Calculated properties

LaAl3O6 [C2/c], (001) surface, 5.4 Å film | r2SCAN meta-GGA | ionization potential: 5.73 eV
CuWO4 (copper tungstate) [P21/c, monoclinic], (001) face, slab thickness = 10.5 Å | HSE06 hybrid DFT (remark: not the ground state) | ionization potential: 8.20 eV